Simulation summary

Within DFT (r2SCAN), InPt2Sr (space group R-3m, #166) is found to have a resistivity times mean free path along worst axis of 59.2 ×10⁻¹⁶ Ω m².
Ra2PdO4 (space group I4/mmm) was studied in DFT (r2SCAN), where its resistivity times mean free path along worst axis equals 234 ×10⁻¹⁶ Ω m².
Within DFT (r2SCAN), Ag2AuF (space group P4/mmm, #123) is found to have a resistivity times mean free path along worst axis of 57.8 ×10⁻¹⁶ Ω m².
Within DFT (r2SCAN), CoPt3V2 (space group Cmmm, #65) is found to have a resistivity times mean free path along worst axis of 49.4 ×10⁻¹⁶ Ω m².
Within DFT (r2SCAN), FeNbRh6 (space group P4/mmm, #123) is found to have a resistivity times mean free path along worst axis of 10.2 ×10⁻¹⁶ Ω m² and a spin polarisation of current of -4 %.
Within DFT (r2SCAN), CaCu4Ga8 (space group I4/mmm, #139) is found to have a resistivity times mean free path along worst axis of 15.4 ×10⁻¹⁶ Ω m².
Bi2F7O2 (space group C2/m, #12) was studied in r2SCAN+rVV10, where its resistivity times mean free path along worst axis equals 289 ×10⁻¹⁶ Ω m².
Within DFT (r2SCAN), Ba3Pt2In3 (space group Cmcm) is found to have a resistivity times mean free path along worst axis of 52.6 ×10⁻¹⁶ Ω m².
Within DFT (r2SCAN), GaGe4La2Pt3 (space group P-4m2, #115) is found to have a resistivity times mean free path along worst axis of 34.4 ×10⁻¹⁶ Ω m².
Y2Ga2Al3 (space group C2/m) was studied in DFT (r2SCAN), where its resistivity times mean free path along worst axis equals 30.2 ×10⁻¹⁶ Ω m².
Ca2NiO3Br (space group P4/nmm) was studied in r2SCAN+U+rVV10, where its resistivity times mean free path along worst axis equals 906 ×10⁻¹⁶ Ω m² and its spin polarisation of current equals 100 %.
LaY3Co2 (space group C2/m) was studied in DFT (r2SCAN), where its resistivity times mean free path along worst axis equals 50.7 ×10⁻¹⁶ Ω m² and its spin polarisation of current equals 17 %.
Within DFT (r2SCAN), CaPd6Si4 (space group P-6m2, #187) is found to have a resistivity times mean free path along worst axis of 24.1 ×10⁻¹⁶ Ω m².
Ba2Ca2BiSbN (space group I4mm) was studied in r2SCAN+rVV10, where its resistivity times mean free path along worst axis equals 43.8 ×10⁻¹⁶ Ω m².
Within DFT (r2SCAN), AsO4Rh (space group Cmmm, #65) is found to have a resistivity times mean free path along worst axis of 144 ×10⁻¹⁶ Ω m².
Within DFT (r2SCAN), Ho2NiSn6 (space group Cmmm, #65) is found to have a resistivity times mean free path along worst axis of 52.2 ×10⁻¹⁶ Ω m².
Y3Ir3Ga (space group Cmcm) was studied in DFT (r2SCAN), where its resistivity times mean free path along worst axis equals 44.0 ×10⁻¹⁶ Ω m².
B3CoCr3 (space group Cmcm, #63) was studied in DFT (r2SCAN), where its resistivity times mean free path along worst axis equals 42.7 ×10⁻¹⁶ Ω m².
Within DFT (r2SCAN), OP2S3Sc6 (space group C2/m, #12) is found to have a resistivity times mean free path along worst axis of 31.3 ×10⁻¹⁶ Ω m².
Within DFT (r2SCAN), Ga4PdY (space group Cmcm, #63) is found to have a resistivity times mean free path along worst axis of 26.5 ×10⁻¹⁶ Ω m².
Ni3PtSe8 (space group R-3m, #166) was studied in r2SCAN+rVV10, where its resistivity times mean free path along worst axis equals 33.9 ×10⁻¹⁶ Ω m².
Within DFT (r2SCAN), MnPt3 (space group I4/mmm, #139) is found to have a resistivity times mean free path along worst axis of 13.1 ×10⁻¹⁶ Ω m².
ScPt4ZnGa2 (space group P4/mmm) was studied in DFT (r2SCAN), where its resistivity times mean free path along worst axis equals 80.1 ×10⁻¹⁶ Ω m².
Within DFT (r2SCAN), Mg6SnZn5 (space group Immm, #71) is found to have a resistivity times mean free path along worst axis of 10.9 ×10⁻¹⁶ Ω m².